Calculated properties

DD-r2SCANH run on ScNa2O6I (R-3, rhombohedral) finished: calculated Eg (direct) = 5.964 eV
DD-PBE0 run on YRbTe2 (R-3m, rhombohedral), using the RbScTe2 cell parameters finished: calculated Eg (direct) = 2.596 eV
DD-r2SCANH run on TiSi3C4 (Amm2, orthorhombic), +2.25% strain applied along the [010] axis finished: calculated Eg (direct) = 2.459 eV
DFT-HSE06 run on ScCdCuS3 (Cm, monoclinic) finished: calculated Eg (direct) = 2.535 eV